Calculated properties

Formula  Symmetry  Functional  Remark  Energy of mixing from Ga3As2Sb and Ga3P2Sb in the Imm2 structure [meV/atom]
Ga$_3$AsPSb  #1  r2SCAN+D3(BJ)  doubtful: it includes the strain energy of another functional's geometry  1.371
Ga$_6$As$_3$PSb$_2$  #1  r2SCAN+D3(BJ)  doubtful: it includes the strain energy of another functional's geometry  1.264